According to DFT-PBEsol, AuW₃ (space group Pm3̄n) has a ΔEf of 0.3 eV per atom.
At the DFT-PBEsol level, MgGa₂Se₄ (magnesium gallium selenide) (space group P4̄2m) shows a ΔEf of -0.7 eV per atom.
According to GAM, SrBaOTe (space group P4/nmm) (1/1 SL) has a ΔEf of -1.9 eV per atom.
According to DFT-r2SCAN, Ni₅Cu₅Mn₂ (space group Pmm2) (1/1 SL) (remark: not the ground state) has a ΔEf of 0.0 eV per atom.
According to DFT-PBEsol, Ti₂Sb (space group P6₃/mmc) has a ΔEf of -0.4 eV per atom.
According to optPBE-vdW, CoNb₂ (space group I4/mcm) (remark: doubtful: it includes the strain energy of another functional's geometry) has a ΔEf of -0.2 eV per atom.
According to DFT-r2SCAN, Pt₃Al₃Ti₂ (space group R3̄m) (1/1 SL) has a ΔEf of -0.8 eV per atom.
According to MACE-MPA-0 (machine-learned potential), Ga₂Co₂Sr (space group Fddd) has a ΔEf of -0.2 eV per atom.
According to DFT (LDA), TiZrCl₄Br₄ (space group P2) (1/1 SL) (remark: doubtful: it includes the strain energy of another functional's geometry) has a ΔEf of -1.8 eV per atom.
At the PET-OMat-S (machine-learned potential) level, CuAgIn2Te4 (space group Pm) (2 + 2 superlattice) shows a ΔEf of -0.2 eV per atom.
According to PET-OMat-S (machine-learned potential), Ta2Co3Ru (space group R-3m) has a ΔEf of -0.2 eV per atom.
At the WC level, GaAuCuLaGe (space group Imm2) (1/1 SL) (remark: doubtful: it includes the strain energy of another functional's geometry) shows a ΔEf of -0.6 eV per atom.
According to DFT-HSE06, Au2Al (space group Pnma) has a ΔEf of -0.3 eV per atom. When Au2Al (phase not stated) is measured, the formation enthalpy is -0.361 eV/atom (298 K).
At the DFT-PBEsol level, GaFe₂ (space group P3̄m1) shows a ΔEf of -0.1 eV per atom.
At the DFT-r2SCAN level, Ba₂CPNI₂ (space group Cm) shows a ΔEf of -1.4 eV per atom.
At the DFT-r2SCAN level, SrCaAg2As2 (space group P-3m1) shows a ΔEf of -0.9 eV per atom.